Calculated properties

| formula | case | theory | minimum center–ligand bond length r(Re–Cl) [Å] | center-to-ligand d_max(Re–Cl) [Å] | narrowest Cl–Re–Cl angle [degrees] | maximum bond angle θ(Cl-Re-Cl) [degrees] |
|---|---|---|---|---|---|---|
| gaseous ReCl5⁺ | doublet, cation of: rhenium pentachloride | ωB97X-D3(BJ) | 2.123 | 2.210 | 85 | 146 |